formula & system & method & remark & result \\
\hline
vitreous La$_{2}$O$_{3}$ & one H2O molecule & rev-vdW-DF2 on r2SCAN+rVV10 geometries & not checked against measurements; a learned potential made the glass; for the intact gas, which may also react with the glass; in some cells a structure isn't fully relaxed, or the energy may include a settling of the glass & solution energy at the lowest site (from the free gas, negative if bound, median over 4 cells) -0.97 eV \\
Si$_{42}$C$_{10}$O$_{64}$ model of amorphous silicon oxycarbide containing 9 at.% carbon and no hydrogen & one NH3 molecule & rev-vdW-DF2 on r2SCAN+rVV10 geometries & not checked against measurements; the glass is a bond-switching model; for the intact gas, which may also react with the glass & solution energy at the lowest site (from the free gas, negative if bound, median over 5 cells) -1.07 eV \\
amorphous SiC:H dielectric whose H atomic fraction is 42% (represented by Si$_{40}$C$_{44}$H$_{60}$) & one He atom & r2SCAN+rVV10 & not checked against measurements; the glass is a bond-switching model & solution energy at the lowest site (from the free gas, negative if bound, median over 5 cells) -0.02 eV; solution energy at the lowest site with zero-point energy (from the free gas, negative if bound, median over 5 cells) 0.01 eV \\
hydrogenated a-SiCN containing 21 atom % H (Si$_{46}$N$_{32}$C$_{26}$H$_{28}$ supercell) & one HF molecule & r2SCAN on r2SCAN+rVV10 geometries & not checked against measurements; the glass is a bond-switching model; for the intact gas, which may also react with the glass & solution energy at the lowest site (from the free gas, negative if bound, median over 5 cells) -0.60 eV \\
phosphosilicate glass with one P to eight Si (modelled as Si32P4O74) & one triplet O2 molecule & r2SCAN+rVV10 & not checked against measurements; the glass is a bond-switching model; the search can miss sites where the gas takes an electron or reacts & solution energy at the lowest site (from the free gas, negative if bound, median over 5 cells) -0.30 eV; solution energy at the lowest site with zero-point energy (from the free gas, negative if bound, median over 5 cells) -0.28 eV \\
amorphous Si$_{40}$O$_{40}$N$_{18}$C$_{10}$H$_{14}$ cell representing SiOCN with 11 at.% H & one Ar atom & rev-vdW-DF2 on r2SCAN+rVV10 geometries & not checked against measurements; the glass is a bond-switching model & solution energy at the lowest site (from the free gas, negative if bound, median over 5 cells) -0.27 eV \\
SiO$_{2}$ in a low-density amorphous state & one Ne atom & rev-vdW-DF2 on r2SCAN+rVV10 geometries & not checked against measurements; the glass is a bond-switching model & solution energy at the lowest site (from the free gas, negative if bound, median over 5 cells) -0.09 eV \\
fluorinated silica glass (SiOF) at 7 at.% F (simulated as Si$_{36}$F$_{8}$O$_{68}$) & one HF molecule & PBE0-D3(BJ) on r2SCAN+rVV10 geometries & not checked against measurements; the glass is a bond-switching model & solution energy at the lowest site (from the free gas, negative if bound, median over 5 cells) -0.36 eV \\
vitreous Nb$_{2}$O$_{5}$ & one He atom & PBE0-D3(BJ) on r2SCAN+rVV10 geometries & not checked against measurements; a learned potential made the glass & solution energy at the lowest site (from the free gas, negative if bound, median over 5 cells) -0.04 eV \\
vitreous GeS$_{2}$ & one He atom & rev-vdW-DF2 on r2SCAN+rVV10 geometries & not checked against measurements; a learned potential made the glass & solution energy at the lowest site (from the free gas, negative if bound, median over 5 cells) -0.04 eV \\
porous carbon-doped oxide (SiCOH) with a methyl-to-silicon ratio of 2:3 (Si$_{27}$C$_{18}$O$_{45}$H$_{54}$ supercell) & one CO2 molecule & PBE0-D3(BJ) on r2SCAN+rVV10 geometries & not checked against measurements; the glass is a bond-switching model & solution energy at the lowest site (from the free gas, negative if bound, median over 5 cells) -0.35 eV \\
organosilicate glass (SiCOH) with one methyl group to each Si (modelled as Si22C22O33H66) & one HF molecule & r2SCAN on r2SCAN+rVV10 geometries & not checked against measurements; the glass is a bond-switching model & solution energy at the lowest site (from the free gas, negative if bound, median over 5 cells) -0.44 eV \\
vitreous HfO$_{2}$ & one Ne atom & PBE0-D3(BJ) on r2SCAN+rVV10 geometries & not checked against measurements; a learned potential made the glass; in some cells a structure isn't fully relaxed & solution energy at the lowest site (from the free gas, negative if bound, median over 5 cells) 0.56 eV \\
hydrogenated amorphous silicon, with 10% H (modelled as H12Si108) & one CH4 molecule & rev-vdW-DF2 on r2SCAN+rVV10 geometries & not checked against measurements; a learned potential made the glass & solution energy at the lowest site (from the free gas, negative if bound, median over 5 cells) 0.07 eV \\
Si$_{32}$C$_{16}$O$_{48}$H$_{32}$ model of organosilicate glass (SiCOH) in which one bridge in four is CH$_{2}$ & one Xe atom & r2SCAN+rVV10 & not checked against measurements; the glass is a bond-switching model & solution energy at the lowest site (from the free gas, negative if bound, median over 5 cells) -0.37 eV; solution energy at the lowest site with zero-point energy (from the free gas, negative if bound, median over 5 cells) -0.36 eV \\
vitreous Si$_{4}$O$_{5}$N$_{2}$ & one HCl molecule & r2SCAN on r2SCAN+rVV10 geometries & not checked against measurements; a learned potential made the glass; for the intact gas, which may also react with the glass & solution energy at the lowest site (from the free gas, negative if bound, median over 5 cells) 0.04 eV \\